Computed values

Formula; System; Theory; Remark; BE(In 3d5/2) relative to E_vac of the surface prior to adsorption (single-line experimental calibration) [eV]
bare bixbyite In2O3(111); "surface In atom (bonded to 5 O, and to O of the adsorbate; 1.2 Å below the adsorbate-free surface's top heavy atom; one of 2 alike) beside intact adsorbed hexafluoroacetylacetone (enol), coverage 0.56 per nm²"; HSE06 ΔSCF on r2SCAN+rVV10 geometries; "its lab check passed, but had no case like this; its calibration, in a metal, may not carry over"; 449.52
clean InP(110) surface; "surface In atom (bonded to 3 P, and to N of the adsorbate; 2.4 Å below the adsorbate-free surface's top heavy atom) beside reacted NF3 (split into N (on In and P), 2 × F (on P) and F (on In)), coverage 0.68 × 10¹⁴ cm⁻²"; HSE06 ΔSCF on r2SCAN+rVV10 geometries; "its lab check passed, but had no case like this; its calibration, in a metal, may not carry over; other products may be lower"; 449.41